{"formula": "orthorhombic barium vanadium sulfide(010) slab", "case": "film thickness 5.7 Å", "xc": "HSEsol", "magnetic moment [μB/atom]": 0.20}